4H-SiC (space group P63mc), B on C's site next to Sc on Si's site, 4H polytype, charge -1, spin 1/2, on the hexagonal site of C and the quasi-cubic site of Si, about Cs symmetry, nucleus: Sc with 3 C at 2.11 to 2.15 Å and 1 B at 2.15 Å, part of the defect, 2.15 Å from the atom with the most spin; PBEsol on HSE06 geometries (remark: not checked against measurements); CQ(⁴⁵Sc): -16.1 MHz